First-principles data

We ran DFT (PBEsol) on Cd$_{3}$Hg$_{3}$MgTe$_{7}$ (R3m) (+2% equibiaxial strain in (0001)) and found that its lattice strain perpendicular to the (0001) planes is -1.655 %.
When pyrochlore Mn$_{2}$O$_{7}$Y$_{2}$ (-0.75% equibiaxial strain in (001)) is calculated with SCAN, the maximum local spin moment is 2.783 μB.
When CSi (Imm2) is calculated with AM05, the enthalpy of formation is 0.11 eV per atom. Experiment gives CSi (cubic, beta, F-43m) a formation enthalpy of -65.3 kJ/mol (298.15 K).
We ran LDA+U on O$_{4}$TiV (Pc) and found that its maximum local spin moment is 1.010 μB.
When NbZrO4 (P4/mmm) (+2.4% uniaxial strain along [110]) is calculated with MACE-MPA-0 (machine-learned potential), the atomic volume is 11.1 Å3/atom.
We ran DFT-LDA on O$_{9}$Pb$_{3}$SnTi$_{2}$ (Cm) (+0.5% uniaxial deformation along [010]) (remark: doubtful: the cell may not be fully relaxed) and found that its atomic volume is 12.4 Å3/atom.
We ran PBE+D3(BJ) on MoReS$_{4}$ (P$\bar{6}$m2) and found that its enthalpy of formation is -0.70 eV per atom.
We ran revTPSS on MgO$_{2}$Zn (R$\bar{3}$m) (ordered R$\bar{3}$m structure with 12% unlike-atom pairs) (remark: doubtful: it includes the strain energy of another functional's geometry) and found that its configurational energy relative to the ordered R$\bar{3}$m structure containing 25% unlike pairs is 0.796 meV per atom.
We ran r2SCAN meta-GGA on cubic Cl$_{3}$CsHg (Pm$\bar{3}$m) (uniaxial ε_[110] = +1.5%, ε$_{⊥}$ = 0) and found that its calculated electronic band gap is 0.00 eV.
We ran r2SCAN meta-GGA on Y2ScGaN4 (R-3m) (-1.5% uniaxial strain along [1-100]) and found that its ⟨ε$_{⊥}$⟩ is 0.562 %.
We ran DFT (PBEsol) on GeSi2N4 (P21/m) and found that its bulk elastic modulus is 223 GPa.
We ran r2SCAN meta-GGA on LuS$_{4}$V (I4$_{1}$/amd) (-1% uniaxial deformation along [110]) and found that its length of lattice vector a is 8.779 Å, its lattice constant c is 7.195 Å, its crystallographic density D$_{x}$ is 4.242 g/cm^3, its mean NN distance is 2.234 Å, its minimum first-shell coordination distance d$_{min}$ of Lu is 2.758 Å and its longest center-to-vertex distance in the Lu coordination polyhedron is 2.833 Å.
We ran DFT-LDA on Ge$_{2}$Si$_{2}$Ti$_{3}$Zr (Pm) (under 12 GPa) and found that its calculated electronic band gap is 0.00 eV.
We ran AM05 on AuIn2 (P-3m1) and found that its enthalpy of formation is -0.11 eV per atom. In the lab, AuIn2 (Fm-3m) shows a formation enthalpy of -18 kcal/mol (298.15 K).
When NiPdPt$_{2}$Si$_{4}$ (Pm) (-1.5% biaxial strain in (010), no Poisson relaxation) is calculated with DFT-LDA, the average DOS within approximately ±0.2 eV of the Fermi level is 0.246 states/eV per atom, the energy difference ΔE with respect to the unstrained lattice is 8.683 meV per atom and the average in-plane stress (σ$_{xx}$ + σ$_{yy}$)/2 (tensile > 0) is -6.995 GPa.
When Al$_{2}$Au$_{2}$Th (P4/nmm) is calculated with r2SCAN meta-GGA, the enthalpy of formation is -0.78 eV per atom.